DFT results

r2SCAN+rVV10 run on α-cristobalite SiO2(101) surface with 4.9 single silanol groups/nm², reaction O-Ta(NtBu)(NMe2)2* + NH3 → O-Ta(NtBu)(NH2)(NMe2)* + HNMe2 (co-reactant's ligand exchange; following O-H* + Ta(NtBu)(NMe2)3 → O-Ta(NtBu)(NMe2)2* + HNMe2; the grafted Ta is bonded to one O of the surface), in-plane supercell area of 1.63 nm² finished: d_Ta–N (newly formed bond, final state) = 1.98 Å